Compound; Space group; Case; Method; E_vac − EF [eV]
BaSrPdAg; F-43m; (110) surface, 13.5 Å film; r2SCAN meta-GGA; 2.15
monoclinic RuBiAs(010); P2₁/c; 12.9 Å slab; SG4; 4.33
Pt3O4; Pm-3n; (111) surface, 6.4 Å film; SOGGA; 5.45
trigonal Sc₂ZrN₃(101̄0); P3̄m1; 11.0 Å slab; optB88-vdW; 3.53